Calculated properties

At the LDA level, tetragonal CoIrIn4 (I422) (remark: doubtful: it includes the strain energy of another functional's geometry) shows an enthalpy of mixing ΔH_mix from the I4/mcm end members IrIn2 and CoIn2 of 14.69 meV atom⁻¹.